Computed values

the reaction GeHCl(g) + e⁻ → GeH⁺(g) + Cl(g) + 2e⁻ was studied in r²SCAN-D4//ωB97X-D3(BJ) (remark: not checked against measurements), where its 0 K thermochemical limit for the reaction equals 12.07 eV. the aqueous cleavage of the Si-Si bond of SiH(OH)-Si on an edge of a ten-atom cage cut from silicon and capped with H, as on a (100) face (a cluster model of silicon) by OH⁻ (3 further explicit waters, etchant at 1 mol/L, associative path) was studied in PBE0-D3(BJ)/SMD//B3LYP-D4 (remark: this method missed its lab check), where its product-complex free energy at 25 °C, referenced to the free reactants equals -63.2 kJ mol⁻¹. the gas-phase ligand-exchange reaction BCl₃ + BH₃ → BHCl₂ + BH₂Cl was studied in ωB97X-D3(BJ), where its entropy of the singlet transition state for step 2 of 2 relative to the separated reactants at 298 K and 1 bar equals -131.5 J/(mol K) and its zero-point part of the activation enthalpy with respect to the separated reactants in step 2 of the 2-step singlet mechanism equals 12.1 kJ mol⁻¹. Within ωB97M-V//ωB97X-D3(BJ), the gas-phase dissociative ionization e⁻ + GeMe2(SiH3) → GeMe2 + SiH3⁺ + 2 e⁻ (remark: not checked against measurements; a structure keeps a stray imaginary mode) is found to have a 0 K thermochemical limit for the reaction of 9.84 eV. gaseous Mo((CH3)3CNH)Cl3 was studied in ωB97M-V//ωB97X-D3(BJ), where its multiplicity of the electronic ground state equals 3. Within rev-vdW-DF2, SiI3 adsorbed on Si-terminated TaSi2(10-12) (remark: some starts fell apart, so it may be short-lived) is found to have a net Bader charge of the adsorbate of -0.45 e, a work function change upon adsorption at one adsorbate per 1.53 nm² of 0.07 eV and a highest harmonic vibrational frequency of the adsorbate of 353 cm^-1. Within ωB97X-D3(BJ), NbCl₅ + SiF₂ → Nb(SiClF₂)Cl₄ (insertion, gas phase) is found to have a Hirshfeld charge on Nb in the product of 0.63 e and a Hirshfeld charge on Si in the product of 0.32 e. Within ωB97M-V//r²SCAN+rVV10, the etch step HF(g) → F (on 1 Ga) + H (on 1 O) (HF splitting its H-F bond, starting over Ga and O) on amorphous InGaZnO4 with 6.9 OH per nm² (1.16 nm² cell) (remark: not checked against measurements; one patch of a glass that a learned potential made; the surface is metastable, as it has a lower form) is found to have an activation barrier relative to the adsorbed state of 0.34 eV, an energy of the transition state relative to the isolated reactants of -0.41 eV and a transition-state energy relative to the final state, E_TS − E_FS of 0.47 eV. Within harmonic transition-state theory on r²SCAN+rVV10//rev-vdW-DF2, the reaction Ni(cyclo[C(CHCH3)CHCHCHCH])* → Ni* + cyclo[C(CHCH3)CHCHCHCH]* on Ni/Si-terminated NiSi(111) (remark: the same calculation in rev-vdW-DF2 missed its lab check on barriers; the saddle has no imaginary mode on a rigid slab; the surface itself rearranges; the saddle is mainly another motion than the bond's breaking) is found to have a log10(k_f/s⁻¹) at 200 °C of 1.7, a log10(k_f/s⁻¹) at 300 °C of 3.5, a log10(k_f/s⁻¹) at 400 °C of 4.9 and a log₁₀(k_−1/s⁻¹), reverse step, per site with θ = 1 for each reacting adsorbate, T = 300 °C of 8.0. Within transition-state theory on r²SCAN+rVV10, a stepped Mo(110) surface with a single Ni adatom at a close-packed step (remark: this method missed its lab check on barriers; the slab's magnetism may be an artefact) is found to have a hopping rate per path for step descent at 25 °C of 0.0082 s⁻¹, a hopping rate per path for step descent at 100 °C of 6.3 s⁻¹, a hopping rate per path for step descent at 250 °C of 12000 s⁻¹ and a hopping rate per path for step descent at 400 °C of 810000 s⁻¹. Within ωB97M(2)//PBE0-D3(BJ), the gas-phase reaction InMe2(dmp) + HF → InMeF(dmp) + CH4 (dmp: 3-dimethylaminopropyl) (remark: not checked against measurements; the barrier from the reactants' complex may be much higher) is found to have a one-step barrier height in enthalpy at 298 K with respect to the free reactants of 21.2 kJ mol⁻¹. atomic fluorine on the bare Cu(111) surface (adsorbate loading of 1.14 per nm²) was studied in rev-vdW-DF2 (remark: the same calculation in r2SCAN+rVV10 missed its lab check), where its ΔE_ads (negative means binding) equals -4.07 eV and its E_ad referenced to 0.5 F₂ equals -2.89 eV.